Simulation summary

Formula  System  Method  Remark  Reaction energy per molecule (from the uncoated surface and the gas, negative if favourable) [eV]
bare Cu(110)  ordered monolayer of the thiol C4H10S (R-SH → RS* + ½ H2, R = butyl), 3.72 molecules per nm², 1 per cell  r2SCAN+rVV10 on rev-vdW-DF2 geometries  not checked against measurements; without the metal adatoms that real thiolates bind; a thicker slab binds a little more weakly  -1.94